DFT results

[r2SCAN] PdZr2Se2S2 (Pm): heat of formation = -1.42 eV/atom
[HSE06] InTeI (P21/c): calculated smallest direct gap = 2.41 eV